First-principles data

Formula & Symmetry & Theory & Result \\
\hline
rhombohedral AlZn2Au4Cu & R-3m & r2SCAN meta-GGA & ε2 at 0.5 eV excluding the intraband (Drude) term 34; ε2 at 0.75 eV excluding the intraband (Drude) term 27; ε2 at 1 eV excluding the intraband (Drude) term 13; ε2 at 1.25 eV excluding the intraband (Drude) term 8.3; ε2 at 1.5 eV excluding the intraband (Drude) term 8.7; ε2 at 2 eV excluding the intraband (Drude) term 13 \\
orthorhombic Ru2NbSc & Pmma & r2SCAN meta-GGA & ε2 at 0.5 eV excluding the intraband (Drude) term 31; ε2 at 0.75 eV excluding the intraband (Drude) term 33; ε2 at 1 eV excluding the intraband (Drude) term 29; ε2 at 1.25 eV excluding the intraband (Drude) term 27; ε2 at 1.5 eV excluding the intraband (Drude) term 27; ε2 at 2 eV excluding the intraband (Drude) term 33 \\
Pd8Te2Se & C2/m & r2SCAN meta-GGA & ε2 at 3 eV excluding the intraband (Drude) term 12; ε2 at 5 eV excluding the intraband (Drude) term 5.0 \\
orthorhombic In3Pd4La2 & Cmce & r2SCAN meta-GGA & ε2 at 3 eV excluding the intraband (Drude) term 11; ε2 at 5 eV excluding the intraband (Drude) term 7.2 \\
hexagonal Al3PdRhNiHf3 & P-6 & r2SCAN meta-GGA & ε2 at 0.5 eV excluding the intraband (Drude) term 15; ε2 at 0.75 eV excluding the intraband (Drude) term 13; ε2 at 1 eV excluding the intraband (Drude) term 39; ε2 at 1.25 eV excluding the intraband (Drude) term 40; ε2 at 1.5 eV excluding the intraband (Drude) term 28; ε2 at 2 eV excluding the intraband (Drude) term 24 \\
Sr2Ag3Zn5 & P-4m2 & r2SCAN meta-GGA & ε2 at 0.5 eV excluding the intraband (Drude) term 80; ε2 at 0.75 eV excluding the intraband (Drude) term 66; ε2 at 1 eV excluding the intraband (Drude) term 49; ε2 at 1.25 eV excluding the intraband (Drude) term 29; ε2 at 1.5 eV excluding the intraband (Drude) term 20; ε2 at 2 eV excluding the intraband (Drude) term 11 \\
IrPtZnGa & F-43m & r2SCAN meta-GGA & ε2 at 3 eV excluding the intraband (Drude) term 7.9; ε2 at 5 eV excluding the intraband (Drude) term 6.0 \\
tetragonal ZnMg4 & I4/m & r2SCAN meta-GGA & ε2 at 3 eV excluding the intraband (Drude) term 2.6; ε2 at 5 eV excluding the intraband (Drude) term 0.52 \\
orthorhombic SnZn2Ca3 & Cmmm & r2SCAN meta-GGA & ε2 at 3 eV excluding the intraband (Drude) term 8.0; ε2 at 5 eV excluding the intraband (Drude) term 4.2 \\
Pd3Pt3Ge2 & Pmmm & r2SCAN meta-GGA & ε2 at 3 eV excluding the intraband (Drude) term 20; ε2 at 5 eV excluding the intraband (Drude) term 7.5 \\
rhombohedral LaBaSe2 & R-3m & r2SCAN+rVV10 & ε2 at 3 eV excluding the intraband (Drude) term 0.34; ε2 at 5 eV excluding the intraband (Drude) term 6.6 \\
Ca3Ir8B6 & Fmmm & r2SCAN meta-GGA & ε2 at 0.5 eV excluding the intraband (Drude) term 31; ε2 at 0.75 eV excluding the intraband (Drude) term 23; ε2 at 1 eV excluding the intraband (Drude) term 22; ε2 at 1.25 eV excluding the intraband (Drude) term 20; ε2 at 1.5 eV excluding the intraband (Drude) term 21; ε2 at 2 eV excluding the intraband (Drude) term 19 \\
tetragonal Ru3Ta2Sc & P4/mmm & r2SCAN meta-GGA & ε2 at 3 eV excluding the intraband (Drude) term 23; ε2 at 5 eV excluding the intraband (Drude) term 16 \\
Ru2FeSi & Fm-3m & r2SCAN meta-GGA & ε2 at 0.5 eV excluding the intraband (Drude) term 25; ε2 at 0.75 eV excluding the intraband (Drude) term 13; ε2 at 1 eV excluding the intraband (Drude) term 18; ε2 at 1.25 eV excluding the intraband (Drude) term 16; ε2 at 1.5 eV excluding the intraband (Drude) term 14; ε2 at 2 eV excluding the intraband (Drude) term 26 \\
V12AlAs3 & Pmmm & r2SCAN meta-GGA & ε2 at 3 eV excluding the intraband (Drude) term 22; ε2 at 5 eV excluding the intraband (Drude) term 9.6 \\
orthorhombic AlRh2 & Cmcm & r2SCAN meta-GGA & ε2 at 0.5 eV excluding the intraband (Drude) term 73; ε2 at 0.75 eV excluding the intraband (Drude) term 66; ε2 at 1 eV excluding the intraband (Drude) term 51; ε2 at 1.25 eV excluding the intraband (Drude) term 44; ε2 at 1.5 eV excluding the intraband (Drude) term 37; ε2 at 2 eV excluding the intraband (Drude) term 21 \\
MgZn2-type BaNa2 & - & r2SCAN meta-GGA & ε2 at 0.5 eV excluding the intraband (Drude) term 57; ε2 at 0.75 eV excluding the intraband (Drude) term 45; ε2 at 1 eV excluding the intraband (Drude) term 25; ε2 at 1.25 eV excluding the intraband (Drude) term 16; ε2 at 1.5 eV excluding the intraband (Drude) term 11; ε2 at 2 eV excluding the intraband (Drude) term 4.1 \\
Ca2InN & Cmcm & r2SCAN meta-GGA & ε2 at 0.5 eV excluding the intraband (Drude) term 18; ε2 at 0.75 eV excluding the intraband (Drude) term 36; ε2 at 1 eV excluding the intraband (Drude) term 10; ε2 at 1.25 eV excluding the intraband (Drude) term 6.4; ε2 at 1.5 eV excluding the intraband (Drude) term 5.5; ε2 at 2 eV excluding the intraband (Drude) term 10 \\
orthorhombic BiHg2Rb2 & Immm & r2SCAN+rVV10 & ε2 at 0.5 eV excluding the intraband (Drude) term 1.3; ε2 at 0.75 eV excluding the intraband (Drude) term 2.2; ε2 at 1 eV excluding the intraband (Drude) term 3.6; ε2 at 1.25 eV excluding the intraband (Drude) term 4.6; ε2 at 1.5 eV excluding the intraband (Drude) term 5.1; ε2 at 2 eV excluding the intraband (Drude) term 20 \\
monoclinic Cu2Mg2Si & C2/c & r2SCAN meta-GGA & ε2 at 3 eV excluding the intraband (Drude) term 15; ε2 at 5 eV excluding the intraband (Drude) term 4.7 \\
orthorhombic Au2Mg2Sc & Pmmn & r2SCAN meta-GGA & ε2 at 3 eV excluding the intraband (Drude) term 8.3; ε2 at 5 eV excluding the intraband (Drude) term 5.5 \\
Zr3CBiN & P-3m1 & r2SCAN meta-GGA & ε2 at 3 eV excluding the intraband (Drude) term 10; ε2 at 5 eV excluding the intraband (Drude) term 9.2 \\
LaY2Rh3 & P-3m1 & r2SCAN meta-GGA & ε2 at 0.5 eV excluding the intraband (Drude) term 76; ε2 at 0.75 eV excluding the intraband (Drude) term 45; ε2 at 1 eV excluding the intraband (Drude) term 32; ε2 at 1.25 eV excluding the intraband (Drude) term 22; ε2 at 1.5 eV excluding the intraband (Drude) term 17; ε2 at 2 eV excluding the intraband (Drude) term 11 \\
hexagonal In3ZnY3Ge2 & P-62m & r2SCAN meta-GGA & ε2 at 3 eV excluding the intraband (Drude) term 22; ε2 at 5 eV excluding the intraband (Drude) term 5.9 \\